Computed values

the reaction H2O* + O* → 2 OH* on Ru/Si-terminated CsCl-type RuSi(110) by optB88-vdW//rev-vdW-DF2 (remark: not checked against measurements) -> energy of reaction with all species adsorbed separately -0.41 eV
W(110) surface reaction step WCl6(s) + Si(CH3)3(s) → WCl5(s) + SiCl(CH3)3(s), with (s) denoting an adsorbed surface species by r2SCAN+rVV10//rev-vdW-DF2 (remark: this method puts whole depositions too far uphill) -> energy of reaction with all species adsorbed separately -2.31 eV
the reaction CH3CH(CH3)NC(CH3)NC(CH2)CH2* + O* → CH3C(CH3)NC(CH3)NC(CH2)CH2* + OH* on Cu(111) by rev-vdW-DF2 (remark: not checked against measurements) -> energy of reaction with all species adsorbed separately 0.14 eV
Ge(001)-(2×1) with its surface layer replaced by Si, otherwise H-covered, reaction Cl* + H* → HCl(g) (recombinative desorption) with one atom from each of two neighbouring top atoms that aren't dimerised (SiH-Cl and SiH-H), surface cell area 2.56 nm² by r2SCAN+rVV10 (remark: not checked against measurements) -> reaction energy to the separated products 1.03 eV, E_rxn, adsorbed final state, no desorption 0.89 eV, product desorption energy 0.14 eV
the reaction CH2NC(CH3)NC* → CHNC(CH3)NC* + H* on Rh(111) by rev-vdW-DF2 (remark: not checked against measurements) -> energy of reaction with all species adsorbed separately -0.30 eV
the reaction RuO(dmbd)* → RuO* + dmbd* on Ru(10-15), dmbd: 2,3-dimethylbutadiene by r2SCAN+rVV10//rev-vdW-DF2 (remark: this method puts whole depositions too far uphill) -> energy of reaction with all species adsorbed separately -0.62 eV
(2×1) Si(100) with H on every dimer atom, one each, etch step H(g) → H (on its neighbour Si), with the surface's Si-Si parted (the first reaction of H• near the Si-Si back bond of (*Si)2(*SiH)SiH), surface unit cell of 1.18 nm² by HSE06-D3(BJ)//r2SCAN+rVV10 (remark: not checked against measurements) -> energy of the product relative to the separated reactants -0.95 eV
reaction ZrI4* + SiCl3* → ZrI3* + SiCl3I* on Si-terminated ZrSi2(021) (axes c < a < b) by r2SCAN+rVV10//rev-vdW-DF2 (remark: this method puts whole depositions too far uphill) -> energy of reaction with all species adsorbed separately 1.08 eV